Computed values

* LaTiSi2 (010) [Pmc21], 18.9 Å thin film: PET-MAD-S 1.6 (machine-learned potential) surface energy 1.1 J/m²
* Ti3MoN2 (100) [Imm2], 8.3 Å thin film: PET-MAD-S 1.6 (machine-learned potential) surface energy 2.2 J/m²
* TiAg (110) [P4/nmm], 8.0 Å thin film: r2SCAN (remark: doubtful: it includes the strain energy of another functional's geometry) surface energy 1.8 J/m²
* PdNiGe2 (100) [Pmn21], 7.0 Å thin film: PBEsol surface energy 1.5 J/m²